Calculated properties

According to PBEsol+DMFT at 600 K, paramagnetic, strontium tantalum vanadium oxide (Sr2TaVO6) (space group C2/m) (double counting: following, kelvin: 600) has a gap of the paramagnet by DMFT of 1.0 eV, a paramagnet's largest lasting local moment along one axis by DMFT of 1.9 μB and a largest instantaneous local moment along one axis by DMFT of 2.14 μB.